Au10CdSn [C2, No. 5], (001)-plane biaxial strain: +1.5%; GGA-PBEsol; lattice parameter a 10.15 angstrom; unit cell dimension b 5.222 angstrom; c-axis length 8.546 angstrom; ρ_calc 16.92 g/cm^3; mean distance to the closest neighbouring atom 2.832 angstrom; minimum first-shell distance around Cd 2.825 angstrom
Ni3Pt5 [Cmm2, No. 35], (100)-plane biaxial strain: +1%; MEAM (force field); E_strained − E_unstrained 2.795 meV atom⁻¹; half-trace of the in-plane stress tensor (compression negative) 3.264 GPa